Relaxed structures from a DFT study of Ti on Hf's site next to Zr on Hf's site in HfO2 (P21/c)

They can include metastable forms, forms that only their symmetry keeps from distorting, and reference structures, such as a clean host or a free molecule. Many lattices were held, and may come from another functional. Learned potentials proposed many of the starting structures, and made any amorphous part.

A supercell with the defect (46 Hf, 96 O, 1 Ti and 1 Zr atoms, charge +1, net moment 1 μB), relaxed in HSE06:
144
Lattice="-4.2489 10.3633 -5.2169 4.2489 10.3633 5.2169 11.0918 -5.1816 -5.2374" pbc="T T T"
Ti 7.628 5.51 -8.947
O 6.201 6.495 -8.013
O 6.682 3.878 -7.742
O 6.639 9.019 -7.727
O 8.446 6.048 -7.118
O 3.392 6.066 -7.05
O 8.483 0.866 -7.036
O 8.49 11.233 -7.047
Hf 5.097 4.955 -6.762
Hf 5.089 10.156 -6.754
Hf 7.305 2.384 -6.33
Hf 2.219 7.559 -6.325
Hf 7.318 7.558 -6.326
O 9.037 3.469 -6.101
O 9.03 -1.723 -6.045
O 3.909 3.475 -6.02
O 9.028 8.643 -6.031
O -1.195 8.663 -6.002
O 3.916 8.652 -6.029
O 10.853 1.258 -5.358
O 5.749 6.443 -5.367
O 10.849 -3.903 -5.325
O 5.743 1.261 -5.343
O 0.632 6.441 -5.338
O 10.848 6.445 -5.346
O 0.621 11.617 -5.329
O 5.748 11.628 -5.344
O 10.88 11.645 -5.343
O 6.223 3.923 -5.119
O 1.129 9.111 -5.121
O 6.222 9.11 -5.113
O 8.067 6.879 -4.46
O 8.055 1.736 -4.446
O 2.942 6.886 -4.433
O -2.203 11.913 -4.381
O 2.937 12.078 -4.423
O 8.067 12.085 -4.431
Hf 9.753 -2.359 -4.16
Hf 9.774 2.802 -4.155
Zr -0.398 7.915 -4.174
Hf 4.659 2.798 -4.145
Hf 4.66 7.986 -4.144
Hf 9.763 7.997 -4.145
Hf -0.46 13.157 -4.12
Hf 4.656 13.174 -4.144
Hf 9.79 13.2 -4.141
Hf 6.88 0.225 -3.712
Hf 11.989 0.211 -3.709
Hf 1.788 5.377 -3.69
Hf 6.878 5.396 -3.708
Hf 11.997 5.395 -3.695
Hf 1.769 10.579 -3.7
Hf 6.881 10.589 -3.707
Hf 11.985 10.582 -3.698
Hf 6.877 15.763 -3.706
O -1.784 9.531 -3.463
O 8.594 -0.854 -3.429
O 3.474 4.28 -3.386
O 8.6 4.308 -3.438
O 3.461 9.472 -3.407
O 8.588 9.487 -3.416
O 3.469 14.671 -3.404
O 8.588 14.668 -3.416
O 5.311 1.332 -2.731
O 10.43 1.338 -2.743
O 0.223 6.488 -2.723
O 5.306 6.505 -2.736
O 10.428 6.524 -2.736
O 0.165 11.674 -2.725
O 5.303 11.696 -2.731
O 10.427 11.717 -2.731
O 5.313 16.877 -2.727
O 5.793 -1.334 -2.514
O 0.674 3.824 -2.495
O 5.789 3.845 -2.495
O 10.905 3.847 -2.511
O 0.572 9.035 -2.524
O 5.779 9.026 -2.502
O 10.905 9.044 -2.514
O 0.666 14.195 -2.499
O 5.785 14.211 -2.507
O 2.513 0.882 -1.82
O 7.622 0.882 -1.825
O 2.509 6.046 -1.803
O 7.625 6.062 -1.834
O 12.732 6.051 -1.815
O 2.486 11.227 -1.812
O 7.619 11.242 -1.823
O 2.498 16.433 -1.79
Hf 4.232 -0.209 -1.543
Hf 4.215 4.949 -1.514
Hf -0.892 4.962 -1.527
Hf 9.336 4.966 -1.543
Hf 4.22 10.144 -1.529
Hf -0.904 10.202 -1.486
Hf 9.33 10.151 -1.534
Hf -0.888 15.333 -1.519
Hf 4.219 15.324 -1.54
Hf 1.311 2.354 -1.092
Hf 6.447 2.374 -1.09
Hf 11.572 2.378 -1.091
Hf 1.324 7.555 -1.084
Hf 6.442 7.552 -1.093
Hf 11.55 7.559 -1.1
Hf 1.337 12.743 -1.076
Hf 6.444 12.738 -1.093
Hf 1.332 17.945 -1.073
O 3.017 3.435 -0.756
O 8.152 3.475 -0.803
O 13.3 3.457 -0.815
O 3.027 8.65 -0.801
O 8.153 8.65 -0.806
O 3.046 13.823 -0.805
O 4.878 6.431 -0.119
O 9.987 6.438 -0.128
O 4.872 11.622 -0.116
O 0.249 3.919 0.118
O 5.333 3.915 0.125
O 10.472 3.927 0.099
O 0.237 9.117 0.111
O 5.343 9.104 0.113
O 10.468 9.11 0.096
O 0.239 14.3 0.117
O 5.353 14.294 0.105
O 0.248 19.572 0.163
O 2.07 6.891 0.791
O 7.187 6.893 0.793
O 12.294 6.908 0.783
O 2.066 12.091 0.808
O 7.189 12.074 0.785
O 2.063 17.327 0.848
Hf 3.782 7.987 1.084
Hf 8.904 7.987 1.071
Hf 3.791 13.17 1.08
Hf 6.007 5.404 1.525
Hf 6.014 10.577 1.52
O 2.59 4.263 1.825
O 2.616 9.489 1.819
O 7.72 9.481 1.809
O 2.626 14.698 1.79
O 4.439 6.51 2.493
O 4.441 11.691 2.504
O 4.922 9.026 2.739
Hf 3.36 10.155 3.708
